First-principles data

According to LAK ΔSCF on r2SCAN geometries, an In atom (with a share of the trapped electrons; neighbours O at 2.10, 2.30, 2.30, 2.39 and 2.43 Å; nearest metal In at 2.73 Å; 1.76 Å from the defect) at an O vacancy with one H 2.2 Å away (charge -1; as H on metal; the missing O was bonded to 1 Ga and 2 Zn; the metals nearest to the vacant site are In at 1.6 Å, In at 1.8 Å, Ga at 2.5 Å, Zn at 2.6 Å and Zn at 3.2 Å) in amorphous mixed oxide of indium, gallium and zinc in the atomic proportions 2:1:3 (remark: not checked against measurements; a learned potential made the glass; the structure isn't a minimum in HSE06; metals trap two of the electrons, and in HSE06 such forms are almost never as stable as charge +1; includes a lasting rearrangement of the glass; without the cell's charged background, about 0.2 eV higher per unit of positive charge) has a core-electron binding energy shift ΔCEBE of In 3d from the In mean in the defect-free film of -0.22 eV.
According to HSE06 ΔSCF on r2SCAN geometries, an In atom (neighbours O at 2.09, 2.09, 2.11, 2.15, 2.23 and 2.61 Å; nearest metal Ga at 3.23 Å) in amorphous mixed oxide of indium, gallium and zinc in the atomic proportions 2:3:1 (no defects, quench #7) (remark: not checked against measurements; a learned potential made the glass) has a core-electron binding energy shift ΔCEBE of In 3d from the In mean in the defect-free film of -0.26 eV.
According to r2SCAN ΔSCF, an In atom (with a share of the trapped electrons; neighbours O at 2.16, 2.20, 2.22 and 2.22 Å; nearest metal In at 2.87 Å; 2.96 Å from the defect) at an O vacancy holding one H (charge -1; as H on metal; the missing O was bonded to 1 In and 2 Ga; nearest metals Ga at 1.8 Å, In at 2.1 Å, Ga at 2.4 Å, In at 3.0 Å and Ga at 3.6 Å) in amorphous In-Ga-O with In:Ga = 1:2 (remark: not checked against measurements; a learned potential made the glass; it may ionize in a larger cell; metals trap two of the electrons, and in HSE06 such forms are almost never as stable as charge +1; without the cell's charged background, about 0.2 eV higher per unit of positive charge) has a core-electron binding energy shift ΔCEBE of In 3d from the In mean in the defect-free film of -0.50 eV.
According to HSE06 ΔSCF on r2SCAN geometries, an In atom (with a share of the trapped electrons; neighbours O at 2.14, 2.18 and 2.33 Å; nearest metal Zn at 2.70 Å; 1.86 Å from the defect) at an O vacancy holding one H (charge -1; as H on metal; the missing O was bonded to 1 In, 1 Ga and 1 Zn; nearest metals Zn at 1.7 Å, In at 1.9 Å, Ga at 2.3 Å, Ga at 2.6 Å and Ga at 3.1 Å) in non-crystalline InGaZnO4 (remark: not checked against measurements; a learned potential made the glass; it may ionize in a larger cell; metals trap two of the electrons, and in HSE06 such forms are almost never as stable as charge +1; without the cell's charged background, about 0.2 eV higher per unit of positive charge) has a core-electron binding energy shift ΔCEBE of In 3d from the In mean in the defect-free film of -0.90 eV.
At the r2SCAN ΔSCF level, an In atom (with a share of the trapped electrons; neighbours O at 2.14, 2.17, 2.21 and 2.22 Å; nearest metal Ga at 2.75 Å; 3.59 Å from the defect) at an O vacancy holding one H (charge -1; as H on metal; the missing O was bonded to 1 In and 2 Ga; nearest metals In at 1.9 Å, Ga at 2.0 Å, Ga at 2.8 Å, Ga at 3.5 Å and Ga at 3.6 Å) in amorphous In-Ga-O with In:Ga = 1:5 (remark: not checked against measurements; a learned potential made the glass; it may ionize in a larger cell; metals trap two of the electrons, and in HSE06 such forms are almost never as stable as charge +1; without the cell's charged background, about 0.2 eV higher per unit of positive charge) shows a core-electron binding energy shift ΔCEBE of In 3d from the In mean in the defect-free film of -1.06 eV.
According to HSE06 ΔSCF on r2SCAN geometries, an In atom (with a share of the trapped electrons; neighbours O at 2.15, 2.19, 2.20 and 2.57 Å; nearest metal In at 2.93 Å; 1.46 Å from the defect) at an O vacancy (charge 0; the missing O was bonded to 2 In and 1 Ga; nearest metals In at 1.5 Å, In at 2.0 Å, Ga at 2.1 Å, Ga at 3.2 Å and Zn at 3.4 Å) in amorphous In-Ga-Zn oxide (In:Ga:Zn = 2:1:2) (remark: not checked against measurements; a learned potential made the glass) has a core-electron binding energy shift ΔCEBE of In 3d from the In mean in the defect-free film of -0.30 eV.
According to HSE06 ΔSCF on r2SCAN geometries, an In atom (with a share of the trapped electrons; neighbours O at 2.18, 2.21, 2.22 and 2.35 Å; nearest metal Zn at 2.65 Å; 1.7 Å from the defect) at an O vacancy (charge 0; the missing O was bonded to 2 In and 2 Zn; nearest metals In at 1.7 Å, Zn at 2.1 Å, Zn at 2.4 Å, In at 2.6 Å and Zn at 3.2 Å) in amorphous In-Zn oxide (In:Zn = 1:2) (remark: not checked against measurements; a learned potential made the glass; it may ionize in a larger cell) has a core-electron binding energy shift ΔCEBE of In 3d from the In mean in the defect-free film of -0.36 eV.
According to r2SCAN ΔSCF on HSE06 geometries, an In atom (bonded to 1 H at 1.91 Å and 5 O at 2.08 to 2.37 Å; bonded to the added H; 2.6 Å into the amorphous InGaZnO4 from the interface) at an O vacancy with added H (charge +1; 1.0 Å into the amorphous InGaZnO4 from the interface) in a stack of atomistic model 2 of the all-amorphous SiO2-on-InGaZnO4 stack (remark: atoms' shifts narrowly missed their lab check; one small model of the interface; includes a wider rearrangement of the stack) has a ΔEB(In 3d) relative to the same atom in the defect-free system of 0.42 eV.